According to r2SCAN, the (118) facet of Sr₂Mn₃Sb₂O₂ (I4/mmm) (terminated by half a layer of Mn over SrSb) has a surface energy of 0.8 J/m².

At the r2SCAN level, the (010) facet of YMoB₄ (Pbam) (terminated by B over B and Y) shows a surface energy of 2.8 J/m².

At the r2SCAN level, the (100) surface of PtSnS (Pca21) (ending in SnS over Pt) shows a surface energy of 1.1 J/m².

According to r2SCAN, the (001) facet of YCoAl₂ (Cmcm) (terminated by Al over YCo) has a surface energy of 1.7 J/m².

At the r2SCAN level, the (10-11) surface of SrCa2O3 (P-3m1) (ending in half a plane of Sr over O) shows a surface energy of 1.0 J/m².

According to r2SCAN+rVV10, the (100) facet of C₁₁H₁₀Cl₂CuIN₂S₂ (P1̄) (terminated by H (out of CH) over S (out of CS), C (out of CH), H (out of CH), H, C, S, C (out of CS), C, C (out of CH) and H) has a surface energy of 0.1 J/m².

At the r2SCAN level, the (110) facet of K₂Zn(NH₂)₄ (P1̄) (terminated by 2 H over H) shows a surface energy of 0.1 J/m².

According to r2SCAN, the (110) facet of InS (Pnnm) (terminated by S over S and In) has a surface energy of 0.5 J/m².

According to r2SCAN, the (100) surface of Sr3Ru4Ga4 (I-43m) (ending in 2 Ga over 2 Ru) has a surface energy of 1.4 J/m².

At the r2SCAN level, the (100) facet of Fe₃B₂ (P4/mbm) (terminated by Fe over B) shows a surface energy of 3.1 J/m².

According to r2SCAN+rVV10, the (1110) facet of MgCd₄Te₅ (I4̄m2) (terminated by MgCd₄Te₅ over MgCd₄Te₅) has a surface energy of 0.4 J/m².

At the r2SCAN+rVV10 level, the (100) surface of Zr2SeS3 (C2/m) (ending in Se over 3 S) shows a surface energy of 0.1 J/m².